Simulation summary

LaTe2 (lanthanum ditelluride) in Immm | HSE06 | computed least direct gap 0.82 eV | computed band gap with spin-orbit coupling 0.34 eV | computed least direct gap with spin-orbit coupling 0.61 eV
CaCuMg6O8 in P4/mmm | r2SCAN+U | magnetic moment 0.06 μB per atom
Ag10Si3S11 in P-1 | HSE06 | computed least direct gap 2.33 eV | computed band gap with spin-orbit coupling 2.00 eV
Y2HfO5 in Pnma | r2SCAN | bulk modulus 160 GPa
Mg2InSn2 in P4/mbm | r2SCAN | unscreened plasma energy of free electrons 6.43 eV | least unscreened plasma energy over polarisations 4.77 eV | lowest plasmon 12.43 eV | plasmonic quality −ε1/ε2 at 633 nm 0.58 | sunlight absorbed by an opaque piece 24 % | daylight through a 10 nm film 13 %
C10H12N2O4Zn in P2/c | r2SCAN + spin-orbit coupling | valence spin splitting 0.00 meV | valence spin splitting coefficient α 0.00 eV Å | conduction spin splitting 0.00 meV | conduction spin splitting coefficient α 0.00 eV Å
Cs2GaP3O10 in P2_1/c | r2SCAN shifted to the HSE06 gap | onset of direct absorption at 1 per μm 7.29 eV | computed onset above band gap 0.98 eV | onset of direct absorption at 10 per μm 8.36 eV | direct absorption at 589 nm 0.00 per μm | efficiency of an ideal solar cell 0.5 μm thick by direct absorption 0.0 %
Ba3EuBr4F4 in P4mm | r2SCAN+rVV10 shifted to the HSE06 gap | onset of direct absorption at 1 per μm 4.39 eV | computed onset above band gap 1.10 eV | onset of direct absorption at 10 per μm 8.43 eV | direct absorption at 589 nm 0.00 per μm | efficiency of an ideal solar cell 0.5 μm thick by direct absorption 0.3 %
ScZrSe3 in C2/m | r2SCAN | colour CIELAB (L*) 60 | colour CIELAB (a*) -4 | colour CIELAB (b*) -8 | colour CIELAB (C*) 9
Ho2Ni12As7 in P-6 | r2SCAN | volume 13.5 Å³ per atom
Cs2B12I12 in R-3 | r2SCAN+rVV10 | computed band gap 2.01 eV
K4NaPa3S8 in R-3m | r2SCAN+rVV10 | formation energy -1.76 eV per atom
InSbS2 in R-3m | r2SCAN+rVV10 | interband ε2 (0.5 eV) 0.00 | interband ε2 (0.75 eV) 0.03 | interband ε2 (1 eV) 0.46 | interband ε2 (1.25 eV) 1.0 | interband ε2 (1.5 eV) 2.3 | interband ε2 (2 eV) 9.4
Hf2AgN in Cmcm | r2SCAN | computed band gap with spin-orbit coupling 0.00 eV
NbCo2Pd in P4/mmm | r2SCAN | absorption of a small sphere in water (400 to 700 nm) 6.3 μm²/μm³ | absorption of a small sphere in water (700 to 1350 nm) 1.6 μm²/μm³
Sr3SnTe4 in P4/mmm | r2SCAN+rVV10 | bulk modulus 38 GPa
K2Mn3V2O8(CO3) in P6_3/m | HSE06 | sizes of the largest moments within atomic spheres (Mn) 4.19 μB
RhIrCuSi in F-43m | r2SCAN | electrons per atom (filled shells, Si 3p) 2.8 | band centre from the Fermi level (filled shells, Si 3p) -5.24 eV
VNi6Pt5 in Immm | r2SCAN | nearest neighbours (Ni–Pt) 2.53 Å | nearest neighbours (V–Ni) 2.59 Å
V3O4F2 in Pmn21 | r2SCAN+U | magnetic moment 0.56 μB per atom
Pd4AgZn5 in P4/mmm | r2SCAN | interband ε2 (0.5 eV) 51 | interband ε2 (0.75 eV) 24 | interband ε2 (1 eV) 17 | interband ε2 (1.25 eV) 11 | interband ε2 (1.5 eV) 8.3 | interband ε2 (2 eV) 6.8
La4ZrSn3 in I4/mcm | r2SCAN | states at the Fermi level per eV per atom of its element (La 5d) 0.80 | states at the Fermi level per eV per atom of its element (La 4f) 0.086 | states at the Fermi level per eV per atom of its element (Zr 4d) 0.90 | states at the Fermi level per eV per atom of its element (Sn 5s) 0.011 | states at the Fermi level per eV per atom of its element (Sn 5p) 0.13
Sc16O15 in R-3m | r2SCAN | interband ε2 (3 eV) 1.8 | interband ε2 (5 eV) 0.90
Ba8As5F in I-4 | r2SCAN+rVV10 | density 5.22 g/cm³